Calculated properties

## Ir(CH₂CCH₂)(ads) on N-precovered Ir(111) with an N areal density of 5.8 × 10^14 cm⁻², slab cell with a surface area of 1.03 nm²
rev-vdW-DF2 results
shortest Ir-Ir bond length at the adsorbate/surface interface: 2.66 Å
longest Ir–C bond in the adsorbed species: 2.13 Å
longest C–H bond in the adsorbed species: 1.10 Å
longest carbon-carbon bond length in the adsorbate: 1.41 Å